O substituting for N at the (10-12) twin boundary in WC-type TaN, substituting for N 1.6 Å from the boundary plane, one solute atom per 0.69 nm²; r2SCAN (remark: not checked against measurements); ΔE_seg from a substitutional site in bulk TaN (negative = attractive) -0.82 eV